{"formula": "Zn₄Ag₃Rh", "sg": "P4/mmm", "xc": "DFT-HSE06", "remark": "doubtful: it includes the strain energy of another functional's geometry", "ΔE_f [eV per atom]": -0.21}
{"formula": "Cd₅MgS₂Te₄", "sg": "P3m1", "xc": "r²SCAN+D3(BJ)-ATM", "ΔE_f [eV per atom]": -0.70}
{"formula": "double perovskite MgBa₂TeO₆", "xc": "DFT-HSE06", "ΔE_f [eV per atom]": -2.39}
{"formula": "In3GaS2Se4", "sg": "Cm", "xc": "DFT-r2SCAN", "ΔE_f [eV per atom]": -0.68}
{"formula": "Hf₃MgN₄", "sg": "Pm-3m", "xc": "DFT-PBEsol", "ΔE_f [eV per atom]": -1.86}
{"formula": "Cu₈Ru", "sg": "I4/mmm", "xc": "DFT-r2SCAN", "ΔE_f [eV per atom]": 0.13}
{"formula": "AuAgSn", "sg": "P4/nmm", "xc": "r²SCAN+SOC", "ΔE_f [eV per atom]": -0.07}
{"formula": "MgY2Sc", "sg": "P4/mmm", "xc": "PET-MAD-S 1.6 (machine-learned potential)", "ΔE_f [eV per atom]": -0.01}